DFT results

crystal & symmetry & case & theory & remark & result \\
\hline
amorphous indium gallium zinc oxide with an atomic ratio of In:Ga:Zn = 4:2:3 & - & O atom (bonded to 3 In and 1 Ga; to 2 In and 1 Ga without the defect; 3.74 Å from the defect) at an O vacancy holding one H (charge -1; as H on metal; the missing O was bonded to 2 In and 1 Ga; nearest metals In at 1.8 Å, In at 1.8 Å, Ga at 2.1 Å, In at 3.1 Å and Ga at 3.2 Å) & r2SCAN & not checked against measurements; a learned potential made the glass; it may ionize in a larger cell; metals trap two of the electrons, and in HSE06 such forms are almost never as stable as charge +1; without the cell's charged background, about 0.2 eV higher per unit of positive charge; with the core hole its sign may differ & initial-state contribution to the O 1s binding energy shift from the average over O atoms in the defect-free film 0.23 eV; change in the atom's initial-state O 1s binding energy on introducing the defect 0.11 eV \\
RuSi & Pm-3m & dissolved Fe, rich limits set by the pure elements or spontaneous vacancies, ignoring other compounds & optB86b-vdW on r2SCAN geometries & the same calculation in r2SCAN missed its lab check & activation energy for Si-vacancy-mediated diffusion at equilibrium under Ru-rich conditions, referenced to the most stable site 3.34 eV; Si-rich equilibrium activation enthalpy of diffusion via V_Si, with its most stable site as the zero of energy 5.14 eV \\
the reaction Al(acac)(CH3)2* → Al(acac)(CH3)* + CH3* on Mo(111) & - & acac: acetylacetonate & rev-vdW-DF2 & this method missed its lab check & E$_{a}$ from the adsorbed reactant 0.67 eV; apparent activation energy relative to the gas-phase reactant -2.76 eV \\
Ta-site Bi in amorphous Ta$_{50}$Si$_{20}$N$_{30}$ & - & mean value over the sites sampled & r2SCAN & not checked against measurements; a learned potential made the glass; some hops end in hardly any well; only 2 sites gave a value; sites were chosen for an easy hop of the host's atom & E$_{m}$ (hop into adjacent Ta vacancy) 0.34 eV \\